Computed values

GW (G₀W₀@r²SCAN) run on Hf3N2O3 (Cm), Se substitutional on N (site 1 of 4), 1 of 8 replaced finished: theoretical occupied-unoccupied gap = 1.388 eV